Simulation summary

Crystal  Symmetry  Case  Functional  Theoretical density [g cm⁻³]  ⟨dNN⟩ [angstrom]  expt.
ferberite (FeWO4)  P2/c  (001)-layered antiferromagnetic order  PBE  7.461  1.901  FeWO4 (ferberite, P2/c): density = 7.5 g/cm³ (specific gravity)